Calculated properties

We ran r2SCAN+rVV10 on the (011̄2) face of rhombohedral ScSnO₂ (R3̄m) and found that its γ_surf is 1.00 J m-2.

We ran r2SCAN+rVV10 on the (001) surface of In23Se28 (Cm) and found that its γ_surf is 0.33 J m-2.

When the (131) surface of C54 TiGe2 (Fddd) is calculated with r2SCAN+rVV10, the γ_surf is 1.57 J m-2.

When the (130) face of orthorhombic Rh₈Zn₅B₄ (Cmmm) is calculated with r2SCAN, the γ_surf is 1.90 J m-2.

We ran r2SCAN+rVV10 on the (11-21) surface of SrAl5 (P6/mmm) and found that its γ_surf is 0.94 J m-2.

We ran r2SCAN on the (011) surface of NbCuGa (Amm2) and found that its γ_surf is 2.08 J m-2.

We ran r2SCAN+rVV10 on the (001) face of tetragonal Ge₂SiSe₆ (I4̄2d) and found that its γ_surf is 0.64 J m-2.

When the (0001) face of rhombohedral La₂NiAl₆Si₄ (R3̄m) (NSP calculation) is calculated with r2SCAN, the γ_surf is 0.98 J m-2.

We ran r2SCAN on the (110) surface of VRh3 (Pm-3m) and found that its γ_surf is 2.82 J m-2.

We ran r2SCAN on the (113) face of tetragonal Pd₅GaP (P4/mmm) and found that its γ_surf is 1.50 J m-2.

When the (110) face of orthorhombic Cu₂ZnAl (Pmm2) is calculated with r2SCAN, the γ_surf is 0.96 J m-2.

We ran r2SCAN+rVV10 on the (111) face of orthorhombic LaGaBiSb (C222₁) and found that its γ_surf is 0.78 J m-2.